First-principles data

Calculations on BaMg₃Te₄ in #194 with DD-RSH-CAM yield a calculated band gap of 1.50 eV.